Calculated properties

r²SCAN predicts that O6Pd2Te in P312 has a lead of parallel spins over the best other order of -51 meV per magnetic atom.
r2SCAN+U predicts that LiO6Tc2V in R3 has a lead of parallel spins over the best other order of -129 meV per magnetic atom.
r2SCAN+U+rVV10 gives iron(II) fluoride in C2/m a lead of parallel spins over the best other order of -22 meV per magnetic atom.
PBE predicts that Mn5Ni2O12 in P-1 has a lead of parallel spins over the best other order of -112 meV per magnetic atom.
r2SCAN+rVV10 predicts that Be2MnNi in P4/mmm has a lead of parallel spins over the best other order of -32 meV per magnetic atom.
r2SCAN+rVV10 gives AgCl4Hg in P21/c (remark: the magnetic order is undecided) a lead of parallel spins over the best other order of -2.6 meV per magnetic atom.
r2SCAN+U+rVV10 gives Cl5MoTl3 in Aem2 a lead of parallel spins over the best other order of -165 meV per magnetic atom.
r²SCAN predicts that Co3La in R-3m has a lead of parallel spins over the best other order of -16 meV per magnetic atom.
r²SCAN predicts that AgCoF6Li in Pc has a lead of parallel spins over the best other order of -11 meV per magnetic atom.
r2SCAN+U gives Li2FeAlO4 in C2221 a lead of parallel spins over the best other order of -5 meV per magnetic atom.
PBE gives Ca4Eu2Mg3 in I4/mcm a lead of parallel spins over the best other order of 4 meV per magnetic atom.
r²SCAN gives Li3MnP3Sn in Pmmn a lead of parallel spins over the best other order of -555 meV per magnetic atom.